Calculations on Cd3Zn5S4Se4 (P3m1, No. 156) with PBEsol0 yield a calculated widest gap in the density of states around EF of 2.347 eV and a calculated highest occupied to lowest unoccupied eigenvalue gap of 2.347 eV.
Calculations on the (100) facet of NiSb2O6 (nickel(II) antimonate) (P4_2/mnm, No. 136) (7.0-Å-thick slab) with PET-OMat-S (machine-learned potential) yield a γ_surf of 1.18 J/m².